First-principles data

According to r2SCAN meta-GGA, an O atom (bonded to 2 Ga and 1 Zn; 3.59 Å from the defect) at interstitial H (charge +1; as a hydroxyl; nearest metals Ga at 2.4 Å, Zn at 2.4 Å, Zn at 2.5 Å, Ga at 2.6 Å and Zn at 2.7 Å) in amorphous Ga-Zn oxide (Ga:Zn = 1:5) (remark: not checked against measurements; a learned potential made the glass; without the cell's charged background, about 0.2 eV higher per unit of positive charge; with the core hole its sign may differ) has an initial-state ΔBE(O 1s) vs. the O mean in the defect-free film of 0.13 eV and an initial-state O 1s core-level binding energy shift relative to the same atom in the defect-free structure of 0.03 eV.
According to r2SCAN meta-GGA, an O atom (neighbours Ga at 1.88 Å (which has 4 O), Ga at 1.93 Å (4 O), In at 2.31 Å (6 O); 2.22 Å from the defect) at an O vacancy (charge +2; the missing O was bonded to 1 Ga and 2 Zn; nearest metals Ga at 2.2 Å, Zn at 2.4 Å, Zn at 2.6 Å, Ga at 3.2 Å and Ga at 3.5 Å) in amorphous indium gallium zinc oxide with an atomic ratio of In:Ga:Zn = 1:4:1 (remark: not checked against measurements; a learned potential made the glass; includes a lasting rearrangement of the glass; without the cell's charged background, about 0.2 eV higher per unit of positive charge; with the core hole its sign may differ) has an initial-state ΔBE(O 1s) vs. the O mean in the defect-free film of 0.17 eV and an initial-state O 1s core-level binding energy shift relative to the same atom in the defect-free structure of 0.86 eV.
At the r2SCAN meta-GGA level, an O atom (bonded to 1 In and 2 Ga; 3.99 Å from the defect) at an O vacancy (charge +2; the missing O was bonded to 3 Ga; nearest metals Ga at 1.9 Å, Ga at 2.1 Å, Ga at 2.4 Å, Ga at 3.1 Å and In at 3.3 Å) in amorphous In-Ga oxide (In:Ga = 1:2) (remark: not checked against measurements; a learned potential made the glass; without the cell's charged background, about 0.2 eV higher per unit of positive charge; with the core hole its sign may differ) shows an initial-state ΔBE(O 1s) vs. the O mean in the defect-free film of 0.13 eV and an initial-state O 1s core-level binding energy shift relative to the same atom in the defect-free structure of -0.04 eV.
According to r2SCAN meta-GGA, an O atom (bonded to 3 Ga; 2.85 Å from the defect) at an O vacancy holding one H (charge +1; as H on metal; the missing O was bonded to 3 Ga; nearest metals Ga at 1.7 Å, Ga at 2.7 Å, Ga at 2.8 Å, Ga at 3.1 Å and Ga at 3.4 Å) in amorphous gallium zinc oxide with an atomic Ga:Zn ratio of 5:1 (remark: not checked against measurements; a learned potential made the glass; without the cell's charged background, about 0.2 eV higher per unit of positive charge; with the core hole its sign may differ) has an initial-state ΔBE(O 1s) vs. the O mean in the defect-free film of -0.16 eV and an initial-state O 1s core-level binding energy shift relative to the same atom in the defect-free structure of 0.03 eV.
At the r2SCAN meta-GGA level, an O atom (bonded to 2 In and 2 Zn; 2.88 Å from the defect) at an O vacancy holding one H (charge +1; as H on metal; the missing O was bonded to 3 Zn; nearest metals Zn at 1.7 Å, Zn at 1.8 Å, Zn at 2.7 Å, Zn at 2.9 Å and Zn at 3.2 Å) in amorphous indium zinc oxide with an atomic In:Zn ratio of 1:2 (remark: not checked against measurements; a learned potential made the glass; without the cell's charged background, about 0.2 eV higher per unit of positive charge; with the core hole its sign may differ) shows an initial-state ΔBE(O 1s) vs. the O mean in the defect-free film of 0.17 eV and an initial-state O 1s core-level binding energy shift relative to the same atom in the defect-free structure of 0.10 eV.
At the r2SCAN meta-GGA level, an O atom (neighbours Zn at 2.05 Å (which has 5 O), In at 2.13 Å (6 O), In at 2.15 Å (6 O), In at 2.17 Å (6 O)) in amorphous In-Zn oxide (In:Zn = 2:1) (defect-free, quenched sample 3) (remark: not checked against measurements; a learned potential made the glass) shows an initial-state ΔBE(O 1s) vs. the O mean in the defect-free film of -0.05 eV.
At the r2SCAN meta-GGA level, an O atom (bonded to 2 Ga and 1 Zn; 2.88 Å from the defect) at an O vacancy (charge 0; the missing O was bonded to 2 Ga and 1 Zn; nearest metals Ga at 1.5 Å, Ga at 1.6 Å, Zn at 1.6 Å, Zn at 3.7 Å and Ga at 3.8 Å) in amorphous gallium zinc oxide with an atomic Ga:Zn ratio of 2:1 (remark: not checked against measurements; a learned potential made the glass; with the core hole its sign may differ) shows an initial-state ΔBE(O 1s) vs. the O mean in the defect-free film of 0.38 eV and an initial-state O 1s core-level binding energy shift relative to the same atom in the defect-free structure of 0.04 eV.
At the r2SCAN meta-GGA level, an O atom (bonded to 2 In and 1 Ga; 3.17 Å from the defect) at an O vacancy (charge 0; the missing O was bonded to 2 In, 1 Ga and 1 Zn; nearest metals In at 1.4 Å, Ga at 1.7 Å, In at 2.5 Å, Zn at 2.6 Å and In at 3.5 Å) in amorphous indium gallium zinc oxide with an atomic ratio of In:Ga:Zn = 10:1:1 (remark: not checked against measurements; a learned potential made the glass; with the core hole its sign may differ) shows an initial-state ΔBE(O 1s) vs. the O mean in the defect-free film of -0.18 eV and an initial-state O 1s core-level binding energy shift relative to the same atom in the defect-free structure of -0.10 eV.
At the r2SCAN meta-GGA level, an O atom (bonded to 2 In and 1 Ga; 3.63 Å from the defect) at an O vacancy (charge 0; the missing O was bonded to 1 In and 2 Ga; nearest metals Ga at 1.3 Å, Ga at 1.8 Å, In at 2.4 Å, Ga at 3.3 Å and Ga at 3.6 Å) in amorphous In-Ga oxide (In:Ga = 1:5) (remark: not checked against measurements; a learned potential made the glass; with the core hole its sign may differ) shows an initial-state ΔBE(O 1s) vs. the O mean in the defect-free film of -0.46 eV and an initial-state O 1s core-level binding energy shift relative to the same atom in the defect-free structure of -0.02 eV.
According to r2SCAN meta-GGA, an O atom (bonded to 2 In and 1 Ga; 3.28 Å from the defect) at interstitial H (charge +1; as a hydroxyl; nearest metals Ga at 2.5 Å, In at 2.6 Å, Ga at 2.7 Å, In at 2.9 Å and Ga at 2.9 Å) in amorphous In-Ga-Zn oxide (In:Ga:Zn = 2:3:1) (remark: not checked against measurements; a learned potential made the glass; without the cell's charged background, about 0.2 eV higher per unit of positive charge; with the core hole its sign may differ) has an initial-state ΔBE(O 1s) vs. the O mean in the defect-free film of -0.28 eV and an initial-state O 1s core-level binding energy shift relative to the same atom in the defect-free structure of 0.11 eV.
At the r2SCAN meta-GGA level, an O atom (bonded to 1 In and 2 Ga; 3.02 Å from the defect) at an O vacancy holding two H (charge +2; as one H on metal and a hydroxyl; the missing O was bonded to 2 Ga and 1 Zn; nearest metals Ga at 1.7 Å, Zn at 2.1 Å, Ga at 2.9 Å, Ga at 3.1 Å and Zn at 3.3 Å) in amorphous indium gallium zinc oxide with an atomic ratio of In:Ga:Zn = 1:2:1 (remark: not checked against measurements; a learned potential made the glass; includes a lasting rearrangement of the glass; without the cell's charged background, about 0.2 eV higher per unit of positive charge; with the core hole its sign may differ) shows an initial-state ΔBE(O 1s) vs. the O mean in the defect-free film of 0.63 eV and an initial-state O 1s core-level binding energy shift relative to the same atom in the defect-free structure of 0.47 eV.
At the r2SCAN meta-GGA level, an O atom (bonded to 2 In and 2 Ga; 3.41 Å from the defect) at an O vacancy (charge 0; the missing O was bonded to 4 In; nearest metals In at 1.7 Å, In at 1.9 Å, In at 2.3 Å, In at 2.4 Å and Ga at 3.5 Å) in amorphous indium gallium oxide with an atomic In:Ga ratio of 2:1 (remark: not checked against measurements; a learned potential made the glass; it may ionize in a larger cell; with the core hole its sign may differ) shows an initial-state ΔBE(O 1s) vs. the O mean in the defect-free film of 0.15 eV and an initial-state O 1s core-level binding energy shift relative to the same atom in the defect-free structure of 0.09 eV.